{"compound": "TaNi4P2", "space_group": "P42/mnm", "system": "(001) surface, 8.7 Å film", "method": "HSE06", "theoretical bandgap [eV]": 0.00}
{"compound": "AgCuNiSn", "space_group": "R-3m", "system": "(10-10) face, film thickness 3.8 Å", "method": "HSE06", "theoretical bandgap [eV]": 0.00}
{"compound": "molybdenum disilicide", "system": "(101) film, approx. thickness 12 Å, Ge instead of the outermost Si", "method": "PBEsol", "theoretical bandgap [eV]": 0.00}
{"compound": "niobium", "system": "(001) film, approx. thickness 14 Å, Mo instead of the outermost Nb", "method": "rMS-RPBEl", "theoretical bandgap [eV]": 0.00}